DFT results

Sc₂O₃ glass, reaction Sc-O + HF → Sc-F + H-O of one molecule with one Sc-O bond, at a typical 2.03 Å Sc–O bond (attacked Sc with CN = 6 to O, leaving O bound to 4 Sc, angles 92°, 98° and 119° to the bond), final state; r²SCAN+rVV10 (remark: a learned potential made the glass; other bonds change too; the molecule falls apart with no barrier; the attacked bond doesn't fully break); Bader charge of the attacked Sc: 2.08 e; Bader charge of the leaving O: -1.39 e; Bader charge of the molecule's F: -0.82 e; Bader charge of the transferred H: 0.64 e